According to PBE+D3, In₂GaN₂As in P3m1 (uniaxial strain ∥ [0001]: +1%) has a ΔE vs. the undeformed cell of 0.815 meV/atom and a uniaxial stress σ (positive in tension) of 1.486 GPa.
At the rigid-ion Morse (force field) level, gamma-Co₂SiO₄ ((001) in-plane biaxial strain of +1%) shows a ΔE vs. the undeformed cell of 1.684 meV/atom and a mean in-plane stress σ_∥ (positive = tensile) of 2.724 GPa.